DFT results

We ran HSE06 on r2SCAN geometries on a Ga atom (bonded to 3 O and 1 H; to 4 O without the defect; 1.63 Å from the defect) at an O vacancy holding one H (charge +1; as H on metal; the missing O was bonded to 1 In and 2 Ga; nearest metals Ga at 1.6 Å, Ga at 2.0 Å, In at 2.5 Å, Ga at 3.3 Å and Ga at 3.6 Å) in amorphous indium-gallium oxide (1:5 In:Ga) (remark: such values missed their lab check; a learned potential made the glass) and found that its ⁷¹Ga QCC (C_Q) is 33.5 MHz.
We ran HSE06 on r2SCAN geometries on a Ga atom (bonded to 5 O; 3.51 Å from the defect) at an O vacancy (charge 0; the missing O was bonded to 3 Ga; nearest metals Ga at 1.5 Å, Ga at 1.6 Å, Ga at 2.3 Å, Ga at 3.4 Å and Ga at 3.4 Å) in amorphous gallium-zinc oxide (5:1 Ga:Zn) (remark: such values missed their lab check; a learned potential made the glass) and found that its ⁷¹Ga QCC (C_Q) is 13.3 MHz.